r²SCAN run on Ti at the coincidence interface of Cu(111) with O-terminated α-quartz SiO2(0001), substituting for Cu on the interface plane, one solute atom per 0.66 nm², matched at 4:1 surface cells, rotated by 0°, SiO2 strained by 2.8% and 2.8% (remark: not checked against measurements; an idealized interface, with no sites tried inside the SiO2; the solute relaxes over 1 Å off that site) finished: impurity segregation energy with respect to the substitutional position in bulk Cu (negative = attractive) = -1.92 eV
r²SCAN run on Cu (fcc) sigma-9 (221)[1-10] symmetric tilt boundary containing S, ground-state interstitial site, Γ = 1/0.77 atoms/nm² (remark: this method missed its lab check) finished: impurity segregation energy with respect to the substitutional position in bulk Cu (negative = attractive) = -0.42 eV
r²SCAN run on titanium at the coincidence-lattice interface between the (001) faces of Cu and TiN, Cu-site substitutional solute 0.8 Å off the interface plane, 1 solute per 0.83 nm², 13:9 surface-cell ratio, 33.7° in-plane rotation, TiN under 1.5% and 1.5% strain (remark: not checked against measurements; an idealized interface, with no sites tried inside the TiN) finished: impurity segregation energy with respect to the substitutional position in bulk Cu (negative = attractive) = -1.09 eV
r²SCAN run on interfacial Ta in the Cu(111)/N-TaN(0001) coincidence interface (N-terminated TaN, WC structure type), most compressed Cu site substituted (one solute per 0.66 nm²), 4:3 commensurate cells, misorientation 30°, TaN strains -0.6% and -0.6% (remark: not checked against measurements; an idealized interface, with no sites tried inside the TaN; the two sides sheared, so it depends on the coverage) finished: impurity segregation energy with respect to the substitutional position in bulk Cu (negative = attractive) = 0.01 eV
r²SCAN run on S at the Cu(111)/N-terminated wurtzite AlN(000-1) coincidence interface, energetically preferred interstitial site, solute coverage of one atom per 0.72 nm², surface unit cells matched 13:9, relative rotation 13.9°, -2.2% and -2.2% strain on AlN (remark: not checked against measurements; an idealized interface, with no sites tried inside the AlN) finished: impurity segregation energy with respect to the substitutional position in bulk Cu (negative = attractive) = -0.68 eV